First-principles data

tetragonal B2AsSb (P-4m2) (+4.5% [100]/[001] shear strain) was studied in GGA-PBEsol, where its calculated minimum direct band gap equals 0.725 eV. tetragonal VAg2KO4 (I-42m) (at 2.5 GPa) was studied in HSE06, where its calculated VBM–CBM gap equals 2.46 eV.